Calculated properties

crystal; method; remark; result
F-transfer step from adsorbed BH₂F to the Rh(211) surface, BH₂F* → BH₂* + F*; harmonic transition-state theory on optB88-vdW//rev-vdW-DF2; "the same calculation in rev-vdW-DF2 missed its lab check on barriers; only an estimate, as no saddle converged"; "log10 of the forward rate constant in s⁻¹ (200 °C) -8.6; log10 of the forward rate constant in s⁻¹ (300 °C) -4.8; log10 of the forward rate constant in s⁻¹ (400 °C) -2.1; log10 of the backward rate constant in s⁻¹ (300 °C, per site at unit coverages) -0.3; log10 of the reaction probability per collision from the gas (300 °C) -3.9"
H-transfer step from adsorbed CH₃C(CH)CC(CH)CH₃ to the Ru(101̄1) surface, CH₃C(CH)CC(CH)CH₃* → CH₃C(C)CC(CH)CH₃* + H*; harmonic transition-state theory on optB88-vdW//rev-vdW-DF2; the same calculation in rev-vdW-DF2 missed its lab check on barriers; "log10 of the forward rate constant in s⁻¹ (200 °C) 7.7; log10 of the forward rate constant in s⁻¹ (300 °C) 8.8; log10 of the forward rate constant in s⁻¹ (400 °C) 9.5; log10 of the backward rate constant in s⁻¹ (300 °C, per site at unit coverages) 5.5"